Simulation summary

Task: estimate the r2SCAN+rVV10 result for LaCu3S3 (101) (Pnma).
Answer: surface energy per unit area 0.82 J m⁻²

Task: estimate the r2SCAN+rVV10 result for Li2HgSn2F12 (001) (Cmm2) (remark: may be polar).
Answer: surface energy per unit area 0.39 J m⁻²

Q: What does r2SCAN+rVV10 give for antifluorite Li2Te (110)?
A: The surface energy per unit area is 0.44 J m⁻².

Q: What does r2SCAN give for Th2ZrO6 (110) (Immm)?
A: The surface energy per unit area is 0.83 J m⁻².

Q: What does r2SCAN give for MgGa2SiN4 (101) (I-42m)?
A: The surface energy per unit area is 2.61 J m⁻².

Task: estimate the r2SCAN result for Rb3Nb8O12 (001) (I4/mmm).
Answer: surface energy per unit area 0.17 J m⁻²

Task: estimate the r2SCAN+rVV10 result for VMnP (21-31) (P-62m).
Answer: surface energy per unit area 2.20 J m⁻²

Q: What does r2SCAN give for La4NiAl (311) (F-43m)?
A: The surface energy per unit area is 0.87 J m⁻².

Task: estimate the r2SCAN result for the (11-1) surface of In8Ge7O24(CO4) (P1).
Answer: surface energy per unit area 0.98 J m⁻²

Task: estimate the r2SCAN result for NiRuP (331) (F-43m) (no spin).
Answer: surface energy per unit area 2.00 J m⁻²

Task: estimate the r2SCAN result for NdHoB2N4 (0001) (R32).
Answer: surface energy per unit area 1.46 J m⁻²

Q: What does r2SCAN give for Ti3Mo2Tc2 (01-12) (R-3m)?
A: The surface energy per unit area is 2.95 J m⁻².

Task: estimate the r2SCAN result for InGa3Sb3As (230) (Pmn21).
Answer: surface energy per unit area 0.46 J m⁻²

Q: What does r2SCAN give for the (10-14) surface of hR24-WB3 (R-3m)?
A: The surface energy per unit area is 3.40 J m⁻².

Q: What does r2SCAN+rVV10 give for LaCu3Se3 (001) (Pnma)?
A: The surface energy per unit area is 0.76 J m⁻².

Q: What does r2SCAN+rVV10 give for the (010) surface of Cu3AsS4 (Pmn21)?
A: The surface energy per unit area is 0.45 J m⁻².

Q: What does r2SCAN give for Sc7HfAg4Ga4 (111) (P-43m)?
A: The surface energy per unit area is 1.44 J m⁻².

Task: estimate the r2SCAN result for the (100) surface of Sn2O(SO4) (P-421c).
Answer: surface energy per unit area 0.30 J m⁻²

Task: estimate the r2SCAN result for Ti2TaC2Sb2 (0001) (R-3m).
Answer: surface energy per unit area 0.05 J m⁻²

Task: estimate the r2SCAN+rVV10 result for the (100) surface of Y4Bi3Sb (Pm-3m).
Answer: surface energy per unit area 0.70 J m⁻²

Task: estimate the r2SCAN result for the (100) surface of Ca3Lu3Ir3PtGe2Si4 (Cm).
Answer: surface energy per unit area 1.04 J m⁻²

Task: estimate the r2SCAN result for Ag6Ga7O14 (02-21) (R-3).
Answer: surface energy per unit area 1.01 J m⁻²

Q: What does r2SCAN give for the (120) surface of vysotskite (PdS) (P42/m)?
A: The surface energy per unit area is 0.89 J m⁻².

Task: estimate the r2SCAN result for the (001) surface of Ru2GeSi (P21) (remark: may be polar).
Answer: surface energy per unit area 2.00 J m⁻²

Q: What does r2SCAN+rVV10 give for CaSb3S3Br5 (101) (Pm)?
A: The surface energy per unit area is 0.26 J m⁻².

Q: What does r2SCAN give for CsNaGeSi5As6 (001) (P21/m)?
A: The surface energy per unit area is 0.25 J m⁻².

Task: estimate the r2SCAN result for Sr16Bi7PdPtSc7O48 (111) (P-1) (remark: may be polar).
Answer: surface energy per unit area 1.32 J m⁻²

Q: What does r2SCAN+rVV10 give for BaBe2As2 (211) (I4/mcm)?
A: The surface energy per unit area is 0.71 J m⁻².

Q: What does r2SCAN give for Ta2CS (0001) (P3m1)?
A: The surface energy per unit area is 0.06 J m⁻².

Task: estimate the r2SCAN result for ScNiGa2 (010) (Cmcm) (no spin).
Answer: surface energy per unit area 1.46 J m⁻²

Q: What does r2SCAN give for the (331) surface of LiHfCu4 (F-43m)?
A: The surface energy per unit area is 1.73 J m⁻².

Task: estimate the r2SCAN result for Ta4Al2C3 (0001) (P-3m1).
Answer: surface energy per unit area 1.69 J m⁻²